r2SCAN run on KTe2O6 (C2/m) finished: hole mass (at 3° from the normal to the bc plane) = 3.0 m_e, hole mass (at 3° from c) = 8.0 m_e, hole mass (along b) = 12 m_e
r²SCAN+rVV10 run on Cs3Cd2Br2Cl5 (I4/mmm) finished: hole mass (in the ab plane) = 1.9 m_e, hole mass (along c) = 16 m_e
r2SCAN run on Sr2ScInS5 (Cmc21) finished: hole mass (along c) = 0.75 m_e, hole mass (along a) = 1.5 m_e, hole mass (along b) = 2.3 m_e
r²SCAN+U+rVV10 run on Cs2Mn3Cl8 (C2/m) finished: hole mass (along c) = 6.2 m_e
r²SCAN+rVV10 run on C19H12CoN4O4 (Cc) finished: hole mass (at 10° from c) = 21 m_e
r2SCAN run on KCrTeO6 (P312) finished: hole mass (in the ab plane) = 6.3 m_e, hole mass (along c) = 27 m_e
r2SCAN run on TlTaTeO6 (P312) finished: hole mass (in the ab plane) = 1.4 m_e, hole mass (along c) = 0.42 m_e
r²SCAN+rVV10 run on Sb2OS2 (P4/nmm) finished: hole mass (in the ab plane) = 0.033 m_e, hole mass (along c) = 7.3 m_e